Calculated properties

- Ba$_{2}$Zn$_{2}$(PO$_{4}$)$_{2}$(TeO$_{3}$) in P2$_{1}$/c, No. 14: DFT-r2SCAN energy separation ΔE to the next valence band 0.00 eV
- Sr$_{2}$MgPd$_{4}$Sn$_{3}$ in P-4m2, No. 115: DFT-r2SCAN Bader partial charge averaged over Sr sites 1.42 e, Bader partial charge averaged over Mg sites 1.47 e, Bader partial charge averaged over Pd sites -1.11 e, Bader partial charge averaged over Sn sites 0.04 e
- Ni$_{5}$SbSe$_{2}$ in I4/mmm, No. 139: r2SCAN+rVV10 EFG V$_{zz}$ (Sb) -0.74 ×10²¹ V/m², EFG asymmetry parameter η at the Sb site 0.00, magnitude of e²qQ/h at the Sb site 9.67 MHz, highest-frequency Sb NQR line 2.90 MHz, EFG V$_{zz}$ (Se) -1.02 ×10²¹ V/m², EFG asymmetry parameter η at the Se site 0.00
- ScMgGaSn in Pmmm, No. 47, Mössbauer signal from 119Sn nuclei: DFT-r2SCAN Sn IS vs. CaSnO$_{3}$ or SnO$_{2}$ 1.95 mm/s, nuclear quadrupole splitting of Sn -1.32 mm/s, EFG V$_{zz}$ (Sn) 13.9 ×10²¹ V/m², EFG asymmetry parameter η at the Sn site 0.95